bare Ru(0001), reaction [C8H17S]* + Ru(tmm)(CO)3 → [C8H17S]Ru(tmm)(CO)2* + CO (Ru(tmm)(CO)3 = tricarbonyl(trimethylenemethane)ruthenium) at a full inhibitor layer of 1-octanethiol (bound by OctSH → C8H17S* + ½ H2; 5.7 per nm²), 1.57 nm² cell, gas at 10 Pa by transition-state theory on optB88-vdW//r2SCAN+rVV10 (remark: not checked against measurements; from a constrained structure, not a true saddle; with estimated vibrations) → Arrhenius activation energy of the reaction from the adsorbed state at 250 °C 3.85 eV, log10 of the first-order rate constant for reaction of the adsorbed species, in s⁻¹, at 250 °C -24.6, base-10 logarithm of the reactive sticking coefficient, 250 °C -39.2
non-crystalline HfO₂ with 6.7 surface OH groups per square nanometer, GaCl3 adsorbed on a full inhibitor layer of aniline (bound by aniline + OH* → C6H6N* + H2O; 4.2 per nm²), less one molecule per cell,, lateral cell area: 1.19 nm² by transition-state theory on ωB97M-V//r2SCAN+rVV10 (remark: not checked against measurements; one patch of a glass that a learned potential made; with estimated vibrations) → E_a(molecular desorption, 250 °C) in the Arrhenius rate law 1.16 eV, decadic logarithm of the molecular desorption rate constant in s⁻¹ at 150 °C 4.0, decadic logarithm of the molecular desorption rate constant in s⁻¹ at 250 °C 6.6, decadic logarithm of the molecular desorption rate constant in s⁻¹ at 350 °C 8.4
bare (100) face of TiN, reaction [CH3O]* + Mo(cht)(CO)3 → [CH3O]Mo(cht)(CO)2* + CO (Mo(cht)(CO)3 = tricarbonyl(cycloheptatriene)molybdenum) at a full inhibitor layer of trimethoxy(propyl)silane (bound by Si(nPr)(OMe)3 → SiC5H13O2* + CH3O*; 1.7 per nm²), in-plane cell area 1.78 nm², pressure of the gas 10 Pa by transition-state theory on r2SCAN+rVV10 (remark: not checked against measurements; a spectator ligand has slipped on or left its metal; an unconfirmed saddle; with estimated vibrations) → lg(A/s⁻¹) for the forward reaction of the adsorbed reactant, T = 250 °C 13.1, log10 of the first-order rate constant for reaction of the adsorbed species, in s⁻¹, at 250 °C -6.7
methylated amorphous SiO2 (a model of SiOCH), with 2.8 Si-CH3 and 1.4 OH per nm², carrying the product of O-H* + Mo(MeCp)(CO)2(NO) → O-Mo(CO)2(NO)* + MeCpH, reaction Mo(CO)2(NO)* + H2 → Mo(CO)(NO)(H2)* + CO, lateral cell area: 1.45 nm² by HSE06-D3(BJ)//r2SCAN+rVV10 (remark: not checked against measurements; a lower path may exist; one patch of a glass that a learned potential made; the slab may have a lower form) → ΔE‡ (from the adsorbed state) 1.84 eV, apparent barrier (transition state vs. separated reactants) 1.80 eV
Cu(111) (clean surface), reaction TiI4 → TiI3* + I* at a full inhibitor layer of butanethiol (bound by BuSH → C4H9S* + ½ H2; 6.1 per nm²), less one molecule per cell,, lateral cell area: 1.48 nm² by rev-vdW-DF2//r2SCAN+rVV10 (remark: not checked against measurements; includes a rearrangement of the surface; other bonds change too; the inhibitors move aside, over an unknown barrier) → E(adsorbed products) − E(separated reactants) -0.05 eV
W(110) (clean surface), HfCl4 adsorbed on a full inhibitor layer of phenol (bound by phenol → C6H5O* + ½ H2; 2.7 per nm²), lateral cell area: 1.48 nm² by transition-state theory on rev-vdW-DF2//r2SCAN+rVV10 (remark: not checked against measurements; with estimated vibrations) → E_a(molecular desorption, 250 °C) in the Arrhenius rate law 0.55 eV, decadic logarithm of the molecular desorption rate constant in s⁻¹ at 150 °C 11.3, decadic logarithm of the molecular desorption rate constant in s⁻¹ at 250 °C 12.5